Crystal	System	Method	Remark	Stable charge with the Fermi level at the VBM of amorphous ZrO2 [e]	Stable charge with the Fermi level at the CBM of amorphous ZrO2 [e]
O vacancy near the amorphous ZrO2/amorphous Al2O3 interface	site in the amorphous Al2O3 film, 5.2 Å off interface 1, CN = 3 (Al)	TASK	one site in one model; shallow levels aren't counted; a nearby site is lower; a lower state of another sort isn't counted; a lower structure may be missing	2	0.00
O vacancy near the amorphous ZrO2/amorphous SiO2 interface	site in the amorphous ZrO2 film, 5.7 Å off interface 2, CN = 3 (Zr)	TASK	one site in one model; shallow levels aren't counted; a lower structure may be missing	2	-2